[PET-OMAD-S (machine-learned potential)] orthorhombic ordered Zr0.5Ti0.5Si (Pmmm, No. 47): lowest optical phonon frequency at Γ (imaginary shown as negative) = 95.05 cm-1